DFT results

We ran r2SCAN on Mo3Cr3Ge2 (Pmm2) and found that its elastic constant (C11) is 366 GPa, its elastic constant (C12) is 81.3 GPa, its elastic constant (C13) is 76.5 GPa, its elastic constant (C22) is 326 GPa, its elastic constant (C23) is 80.8 GPa and its elastic constant (C33) is 318 GPa.